DFT results

We ran PBEsol on monoclinic ordered PbS₀.₄Te₀.₆ in No. 12 (remark: doubtful: it relaxed to a cell whose proportions differ from the given one's by over 8%) and found that its volume is 30.1 Å³ per atom.
We ran PBEsol on Ti2InAl in I-4m2 (remark: without LO-TO splitting) and found that its highest zone-center phonon frequency is 307 cm⁻¹.
We ran r²SCAN on tetragonal La₄O₄BrClI₂ in No. 107 (remark: doubtful: it relaxed to a cell whose proportions differ from the given one's by over 8%) and found that its mean electron effective mass is 0.93 electron masses.
When orthorhombic RhPt₂ in No. 71 is calculated with PBEsol, the lowest optical phonon at the zone centre (negative if imaginary) is 112.2 cm⁻¹.
When cubic GeP₂ in No. 205 is calculated with r²SCAN, the theoretical band gap is 0.00 eV.
We ran r2SCAN+rVV10 on trigonal TaVCSe₂ in No. 156 and found that its formation energy is -0.82 eV per atom.
When CdNiSnSe4 in I-4 (on the lattice of CdZnSnSe4) is calculated with LDA, the density of states within about 0.2 eV of the Fermi level is 0.729 states/eV per atom, the spin polarisation near the Fermi level is -59.35 % and the largest spin moment on one atom is 1.026 μB.
We ran r²SCAN on ZrTiNi6 in Cmmm and found that its formation energy is -0.37 eV per atom.
When GaAlNP in P3m1 (+3% uniaxial strain along [0001]) is calculated with HSE06, the theoretical band gap is 0.00 eV.
When Mg2Cd2TeS3 in Pm is calculated with PBEsol (remark: doubtful: it relaxed to a cell whose proportions differ from the given one's by over 8%), the static dielectric constant is 8.4.
When rhombohedral Cd₃Be₄S₆Se in No. 160 is calculated with r²SCAN, the density is 3.983 g/cm³, the mean distance to the nearest neighbour is 2.212 Å, the lattice constant a is 3.743 Å, the lattice constant c is 66.46 Å and the mean distance from the Be site to its 4 nearest neighbours is 2.220 Å.
When MgHfCu2 in P4/mmm is calculated with PET-OMat-S (machine-learned potential), the volume is 16.4 Å³ per atom.